According to r2SCAN+rVV10, the etch step (*N)2(*NH)SiF + H2O(g) → (*N)2SiF(OH)···*NH2 (H2O adding across the Si-N back bond (to *NH)) on β-phase Si3N4 (0001) surface functionalized with OH at 6.0 groups/nm² and NH at 6.0 groups/nm² (1.50 nm² cell) (remark: not checked against measurements; the surface is metastable, as it has a lower form) has an E_ads of the reactant (negative if bound) of -0.61 eV and an energy change on forming the product from the separated reactants of 0.54 eV.
At the PBEsol on rescaled r2SCAN geometries level, (111) cleavage through a layer of substitutional P on Si sites in Si [Fd-3m, No. 227] (1.95 P per nm² or 1 per 4 primitive cells of the plane, neutral cell, cut between atomic planes 2.36 Å apart) (remark: not checked against measurements) shows a change in unrelaxed cleavage energy per P atom with respect to the pristine crystal of -1.36 eV, an ideal cleavage strength (rigid separation, estimated at the opening where the r2SCAN stress peaks) of 19.1 GPa and a relative change in peak traction compared with the pure crystal, estimated at the r2SCAN peak opening of -10.6 %.
At the HSE06 on r2SCAN geometries level, an O atom (bonded to 3 In and 1 Zn; 3.59 Å from the defect) at interstitial H (charge -1; as a hydroxyl; nearest metals Ga at 2.5 Å, Zn at 2.5 Å, Ga at 2.9 Å, Zn at 2.9 Å and Zn at 3.2 Å) in amorphous InGaZnO4 of low density (4.75 g/cm³) (remark: such values missed their lab check; a learned potential made the glass; metals trap two of the electrons, and in HSE06 such forms are almost never as stable as charge +1; includes a lasting rearrangement of the glass; the sign means little, as η is near 1) shows a NQCC C_Q for ¹⁷O of 3.34 MHz.
According to ωB97M-V//r2SCAN+rVV10, AlMe3 adsorbed on amorphous HfO2 with 6.7 OH per nm² (coverage 0.84 per nm², intact) (remark: not checked against measurements; one small patch, and a learned potential made the glass; counts from the monomer, though the vapour can be largely dimers; a bond of the surface opens) has an adsorption energy (negative if bound) of -1.65 eV.
At the PBEsol level, antisite mixing between the sublattices of TiSi2 [Cmcm, No. 63] (long-range order parameter 0.75, where 1 is ordered and 0 random) shows a smallest nearest-neighbour separation between titanium atoms of 2.51 Å, a smallest separation between any titanium atom and its nearest silicon neighbour of 2.44 Å and a smallest nearest-neighbour separation between silicon atoms of 2.31 Å.
According to r2SCAN on r2SCAN+rVV10 geometries, a Cl atom (bonded to Ti, and to 2 Ru of the surface; one of 2 alike) of intact adsorbed TiCl4 on clean Ru(0001) (coverage 0.99 per nm²) has a Bader charge on Cl in the ground state of -0.57 e, a Cl Bader charge (core-hole state, incl. hole charge) of -0.06 e, an adsorbate Bader electron gain in the core-hole state (overstates charge transfer) of 0.61 and a spread of initial-state Cl 2p3/2 binding-energy shifts over like sites (maximum minus minimum) of 0.11 eV.
At the PBEsol (partly with r2SCAN force constants) + T-matrix and Boltzmann transport level, carbon vacancies in 4H-SiC (4H polytype, hexagonal (h) C site, charge +2, no free-carrier scattering, 1e20 defects/cm³, averaged over directions) (remark: the same calculation in r2SCAN missed its lab check on dopants that give free carriers; the defect's scattering is probably a little low; from a small supercell, whose images affect the defect strongly; a lower structure may have been missed; this charge state may not be the stable one) shows a suppression of the phonon thermal conductivity at 300 K of 60 % and an added lattice thermal resistivity Δ(1/κL) at 300 K of 3.5 m K/kW.
According to r2SCAN with half a core hole, an O atom (neighbours Ga at 2.00 Å (which has 5 O), Zn at 2.10 Å (5 O), In at 2.11 Å (5 O), In at 2.12 Å (5 O)) in amorphous In-Ga-Zn oxide (In:Ga:Zn = 1:2:1) (defect-free, quenched sample 2, 1 eV broadening, energy scale calibrated to ZnO's measured peak) (remark: such values missed their lab check; a learned potential made the glass) has an O K-edge absorption onset at a cross section of 0.25 Mb of 531.53 eV, an E_centroid (O K-edge XAS, 528–548 eV) of 539.09 eV, a location of the 1st of 3 maxima in the O K-edge absorption cross-section of 533.0 eV, an absorption peak position E_peak at the O K edge (peak 2 of 3) of 537.2 eV and an energy of the 3rd of 3 peaks in the O K-edge XAS spectrum of 540.1 eV.